Calculated properties

SevenNet-0 (machine-learned potential) run on TiV3O8 (P2/m), -0.5% biaxial strain in the (001) plane finished: cell volume per atom = 10.4 A^3/atom
PBE run on GaAlNP (R3m), at 2 GPa finished: cell volume per atom = 15.6 A^3/atom